| Crystal | Case | Functional | Remark | Segregation energy from the film's middle (negative if favorable) [eV per Y] |
|---|---|---|---|---|
| 6-cation-layer rutile (P42/mnm) GeO₂(110) slab in vacuum | 2×1 cell, bare, doped with 2 Y for Ge and 1 O vacancy per 36 Å² cell, dopants in the outermost cation layer | r²SCAN+rVV10 | this method missed its lab check | -1.457 |
| a free-standing (101) film of 6 cation layers cut from tetragonal (P42/nmc) Hf0.5Zr0.5O2 | indexed on a 3.6 × 3.6 × 5.2 Å cell, Hf and Zr in alternate planes, bare, doped with 1 Y for Hf and 1 interstitial H per 45 Å² cell, dopants in the second cation layer | PBEsol on r²SCAN+rVV10 geometries | the same calculation in r2SCAN+rVV10 missed its lab check; the doped film is only metastable; the doped film is only metastable with the dopants in the middle | -0.572 |